{"formula": "alpha-quartz silica", "sg": "#154", "case": "P_Si–Zr_Si center, charge 0, spin 1/2, about C1 symmetry, nucleus: P with 4 O at 1.58 to 1.73 Å, part of the defect and with the most spin", "xc": "PBEsol on HSE06 geometries", "remark": "this charge is never the stable one", "∫(ρ↑ − ρ↓) dV over the atom's Voronoi cell [electrons]": 0.524}